DFT results

When gaseous IrCp(CO)(PH3) is calculated with PBE0-D3(BJ), the shortest Ir-C distance, centre to ligand is 1.823 Å, the maximum Ir-C distance between the central atom and its ligands is 2.290 Å, the Ir-P bond length (central atom to ligand) is 2.200 Å, the partial charge on the central Ir from IAO population analysis is 0.41 e and the central-atom Ir charge from Bader charge analysis is 0.24 e.
When gaseous IrMe(CO)3 (name: tricarbonyl(methyl)iridium) is calculated with ωB97X-D3(BJ), the shortest central atom–ligand distance d(Ir–C) is 1.911 Å, the largest Ir–C separation between centre and ligand is 2.135 Å, the smallest angle subtended at iridium by two bonded carbon atoms is 85 degrees and the largest C–Ir–C bond angle is 179 degrees.
When gaseous IrCp(NCMe)⁺ (doublet, cation of: (acetonitrile)(cyclopentadienyl)iridium) is calculated with ωB97X-D3(BJ), the shortest central atom–ligand distance d(Ir–C) is 2.115 Å, the largest Ir–C separation between centre and ligand is 2.219 Å, the d(Ir–N) is 2.014 Å and the ∠(Cp_cent–Ir–N) is 142 degrees.
We ran ωB97X-D3(BJ) on gaseous IrCp(CO)(py)⁺ (doublet, cation of: carbonyl(cyclopentadienyl)(pyridine)iridium) and found that its shortest central atom–ligand distance d(Ir–C) is 1.896 Å, its largest Ir–C separation between centre and ligand is 2.246 Å, its d(Ir–N) is 2.092 Å, its C–Ir–Cp(centroid) is 131 degrees, its C–Ir–N valence angle is 95 degrees and its ∠(Cp_cent–Ir–N) is 134 degrees.
We ran ωB97X-D3(BJ) on gaseous IrCp(C2H4)(CO) (name: carbonyl(cyclopentadienyl)(ethylene)iridium) and found that its shortest central atom–ligand distance d(Ir–C) is 1.835 Å, its largest Ir–C separation between centre and ligand is 2.281 Å, its C-Ir-C2H4 angle is 90 degrees, its C–Ir–Cp(centroid) is 136 degrees and its C2H4-Ir-Cp angle is 134 degrees.
When gaseous IrMe(CO)2⁻ (doublet, anion of: dicarbonyl(methyl)iridium) is calculated with ωB97X-D3(BJ), the shortest central atom–ligand distance d(Ir–C) is 1.824 Å, the largest Ir–C separation between centre and ligand is 2.148 Å, the smallest angle subtended at iridium by two bonded carbon atoms is 98 degrees and the largest C–Ir–C bond angle is 161 degrees.
When gaseous Ir(CO)(CNMe)⁺ (singlet, cation of: carbonyl(methyl isocyanide)iridium) is calculated with ωB97X-D3(BJ) (remark: a ground state's spin is unsure; the ion may have a lower form), the shortest central atom–ligand distance d(Ir–C) is 1.814 Å, the largest Ir–C separation between centre and ligand is 1.874 Å and the C–Ir–C interatomic angle is 89 degrees.
When gaseous Ir(MeCp)(C4H6)⁺ (doublet, cation of: (butadiene)(methylcyclopentadienyl)iridium) is calculated with ωB97X-D3(BJ), the shortest central atom–ligand distance d(Ir–C) is 2.149 Å, the largest Ir–C separation between centre and ligand is 2.220 Å and the C4H6-Ir-MeCp angle is 163 degrees.